Computed values

[optB86b-vdW] CsNbB₂O₆ (Cm): formation energy = -2.65 eV/atom